Simulation summary

crystal	space group	case	theory	average distance from each atom to its closest neighbor [Å]	film thickness t from the outermost nuclear positions [Å]	shortest interatomic distance [Å]
KLaAl8	C2/m, No. 12	(010) face, slab thickness = 8.9 Å	DFT-PBE	2.807	7.752	2.623
double perovskite Ba2YTaO6	Fm-3m, No. 225	(110) face, slab thickness = 12.0 Å	DFT-PBE	2.172	11.45	1.865
SnGeS2	Cm, No. 8	(010) face, slab thickness = 5.9 Å	DFT-PBEsol	2.426	3.913	2.194
WC-type MoN	P-6m2, No. 187	(11-20) face, slab thickness = 8.5 Å	DFT-PBEsol	2.104	6.988	2.062
GaAl2PAs2	Imm2	(100) surface, 8.0 Å film	DFT-PBE	2.394	6.571	2.339
TiGeSi	F222	(110) surface, 6.3 Å film	DFT-PBEsol	2.456	5.938	2.407
ZrMoTe8	P422, No. 89	(100) face, slab thickness = 19.7 Å	DFT-PBE	2.866	17.31	2.833
PbSnOF2	Pmmn	(100) surface, 8.0 Å film	DFT-PBEsol	2.231	7.332	2.101